{"formula": "AcGaIrO₆", "sg": "P312, No. 149", "xc": "HSE06", "calculated least direct gap [eV]": 1.83}
{"formula": "Ag5InF8", "sg": "C2/m", "xc": "HSE06", "calculated least direct gap [eV]": 2.33, "calculated band gap with spin-orbit coupling [eV]": 2.25}